Calculated properties

We ran r²SCAN with HSE06 band edges on Cu on the Si site (CuSi) in Cu2Se3Si (Cc, monoclinic) (under the most favorable growth conditions for the defect) (remark: further charges may be stable) and found that its formation energy with Fermi level at valence band top (charge 0) is 1.30 eV, its formation energy with Fermi level at valence band top (charge -1) is 1.54 eV and its formation energy with Fermi level at valence band top (charge -3) is 3.70 eV.

We ran r²SCAN+rVV10 with HSE06 band edges on F replacing Se (FSe) in Hg2P2Se6 (C2/c, monoclinic) (Wyckoff site 8f, x = 0.21, y = 0.11, z = 0.16, optimal growth conditions for forming this defect) and found that its formation energy with Fermi level at valence band top (charge +1) is -0.06 eV and its formation energy with Fermi level at valence band top (charge -1) is 2.69 eV.

When Sn replacing In (SnIn) in AlInTe3 (Cc, monoclinic) (under the most favorable growth conditions for the defect) is calculated with r²SCAN+rVV10 with HSE06 band edges, the formation energy with Fermi level at valence band top (charge +1) is 0.07 eV, the formation energy with Fermi level at valence band top (charge 0) is 0.89 eV and the formation energy with Fermi level at valence band top (charge -1) is 1.91 eV.

When a Si self-interstitial (Si_{i}) in yttrium orthosilicate (P21/c, monoclinic) (under the most favorable growth conditions for the defect) is calculated with r²SCAN with HSE06 band edges (remark: further charges may be stable), the formation energy with Fermi level at valence band top (charge -2) is 15.90 eV, the formation energy with Fermi level at valence band top (charge -3) is 21.78 eV and the formation energy with Fermi level at valence band top (charge -4) is 27.80 eV.